With PET-MAD-S 1.6 (machine-learned potential), we obtain for TiS2 in P42/mnm (under 6 GPa) a lowest zone-center optical phonon frequency (negative if imaginary) of -48.42 cm-1.

With PBEsol, we obtain for Ti3TaNb2W3Al3 in Imm2 ((001) in-plane biaxial strain of +2%) a lowest zone-center optical phonon frequency (negative if imaginary) of 67.17 cm-1.

With PET-OMat-S (machine-learned potential), we obtain for Ti4ZnC2Sb in P-6m2 a lowest zone-center optical phonon frequency (negative if imaginary) of 73.72 cm-1.

Calculations on ordered In0.5Al0.5P0.25Sb0.75 in Pmm2 with PET-OMat-S (machine-learned potential) yield a lowest zone-center optical phonon frequency (negative if imaginary) of 41.88 cm-1, a κl,avg (300 K) of 10.11 W/(m K) and an average lattice thermal conductivity of the isotopically pure crystal at 300 K of 10.17 W/(m K).

Calculations on Y2H2SeS3 in Pm (ε_[010] = +0.75%, uniaxial) with r2SCAN+D3(BJ) yield a lowest zone-center optical phonon frequency (negative if imaginary) of 63.36 cm-1.

With MACE-MPA-0 (machine-learned potential), we obtain for BaNi3O4 in Cmmm (cell parameters taken from BaCu3O4) a lowest zone-center optical phonon frequency (negative if imaginary) of 70.32 cm-1.

Calculations on ordered CdSnAs0.5Sb1.5 in C2 (ε_[100] = +3%, uniaxial) with GAM yield a lowest zone-center optical phonon frequency (negative if imaginary) of 38.96 cm-1.

Calculations on AgCu2AsSe4 in I-42m with MACE-MPA-0 (machine-learned potential) yield a lowest zone-center optical phonon frequency (negative if imaginary) of 38.47 cm-1.

Calculations on Mo5Al in Cmmm with PET-MAD-S 1.6 (machine-learned potential) yield a lowest zone-center optical phonon frequency (negative if imaginary) of 125.8 cm-1.

Calculations on MgTa3B8 in P6/mmm with PET-OMat-S (machine-learned potential) yield a lowest zone-center optical phonon frequency (negative if imaginary) of 78.22 cm-1.

With r2SCAN, we obtain for CuGa3As2Se2 in P-4m2 (under 4.5 GPa) a lowest zone-center optical phonon frequency (negative if imaginary) of 54.05 cm-1.

Calculations on β-MoB in Cmcm (ε_biax = +1% in the (010) plane, all other strains zero) with PET-OMat-S (machine-learned potential) yield a lowest zone-center optical phonon frequency (negative if imaginary) of 198.4 cm-1.

With PBEsol, we obtain for ZrAgZn4 in F-43m a lowest zone-center optical phonon frequency (negative if imaginary) of 77.52 cm-1.

With PET-MAD-S 1.6 (machine-learned potential), we obtain for SrCuGe in P63/mmc ((11-20) in-plane biaxial strain of +1.6%) a lowest zone-center optical phonon frequency (negative if imaginary) of 67.43 cm-1.

With r2SCAN, we obtain for Sc2SbS in R-3m a lowest zone-center optical phonon frequency (negative if imaginary) of 169.4 cm-1, an ab-plane electron-phonon resistivity at 300 K of 34.61 μΩ cm, a phonon resistivity ρph parallel to c at T = 300 K of 60.01 μΩ cm, an electron-phonon coupling strength λ of 0.460 and an electronic MFP λe (T = 300 K) of 4.484 nm.

Calculations on TiPt2Al in Fm-3m (cell parameters taken from TiCu2Al) with PET-OMAD-S (machine-learned potential) yield a lowest zone-center optical phonon frequency (negative if imaginary) of 65.48 cm-1.

Calculations on Cu7Ga in Fm-3m with PBEsol yield a lowest zone-center optical phonon frequency (negative if imaginary) of 109.5 cm-1, an electron-phonon coupling strength λ of 0.180 and an electronic MFP λe (T = 300 K) of 23.92 nm.

Calculations on La2AsSe in P4/mmm with r2SCAN yield a lowest zone-center optical phonon frequency (negative if imaginary) of 77.39 cm-1.

Calculations on MgTiCuIn in P4mm with SG4 yield a lowest zone-center optical phonon frequency (negative if imaginary) of 97.40 cm-1.

With MACE-MPA-0 (machine-learned potential), we obtain for InGa2BP4 in R3m (on the lattice of InGa2BAs4) a lowest zone-center optical phonon frequency (negative if imaginary) of 50.44 cm-1.

With PBEsol, we obtain for Mg2Cd4SeTe5 in P3m1 a lowest zone-center optical phonon frequency (negative if imaginary) of 19.34 cm-1, a κl,avg (300 K) of 3.565 W/(m K), a κL (⊥ c, 300 K) of 3.948 W/(m K) and an average lattice thermal conductivity of the isotopically pure crystal at 300 K of 3.622 W/(m K).

With r2SCAN, we obtain for GdTeSe2O in P4/nmm (shear strain of +3.6% between the [100] and [001] directions) a lowest zone-center optical phonon frequency (negative if imaginary) of 36.89 cm-1.

With Stillinger-Weber (force field), we obtain for ordered ZnS0.25Se0.75 in P3m1 (under 3 GPa) a lowest zone-center optical phonon frequency (negative if imaginary) of 57.14 cm-1.

Calculations on TiHfMoC3 in Imm2 with PET-OMAD-S (machine-learned potential) yield a lowest zone-center optical phonon frequency (negative if imaginary) of 145.6 cm-1.

With HSE06, we obtain for MgAg5 in F-43m a lowest zone-center optical phonon frequency (negative if imaginary) of -33.73 cm-1.

With HSE06, we obtain for PtS in P42/mmc (-1.6% biaxial strain in the (110) plane) a lowest zone-center optical phonon frequency (negative if imaginary) of 112.5 cm-1.

With r2SCAN, we obtain for Pb2Mg2S3Se in R-3m (on the lattice of Pb2Cd2S3Se) a lowest zone-center optical phonon frequency (negative if imaginary) of 41.98 cm-1.

Calculations on Cs2Mg2Si2O7 in P-31m with PET-OMAD-S (machine-learned potential) yield a lowest zone-center optical phonon frequency (negative if imaginary) of 56.63 cm-1, a κl,avg (300 K) of 3.747 W/(m K), a κL (⊥ c, 300 K) of 2.812 W/(m K), a lattice thermal conductivity in the c direction at 300 K of 5.616 W/(m K) and an average lattice thermal conductivity of the isotopically pure crystal at 300 K of 3.776 W/(m K).

Calculations on Ba2AgAs in Fm-3m with PET-MAD-S 1.6 (machine-learned potential) yield a lowest zone-center optical phonon frequency (negative if imaginary) of 71.18 cm-1.

Calculations on CrB-type YGe with PET-OMAD-S (machine-learned potential) yield a lowest zone-center optical phonon frequency (negative if imaginary) of 100.7 cm-1.

Calculations on FePdPt2 in P4/mmm (ε_[110] = -1.5%, uniaxial) with N12 yield a lowest zone-center optical phonon frequency (negative if imaginary) of 87.03 cm-1.

With r2SCAN, we obtain for palmierite-type Ba3Nb2O8 in R-3m (ε_biax = -2.4% in the (0001) plane, all other strains zero) a lowest zone-center optical phonon frequency (negative if imaginary) of -36.50 cm-1, a one-third of the trace of the high-frequency dielectric tensor of 3.663, a polarization-averaged long-wavelength refractive index of 1.914 and a birefringence n∥ − n⊥ relative to the optic axis of 0.030.